GGA-PBEsol gives a neutral missing Sc atom (v_Sc) in TaHfScO₆ (P4₂nm, no. 102) (36-atom cell, from the pure elements) (remark: doubtful) an E_form of 14.16 eV.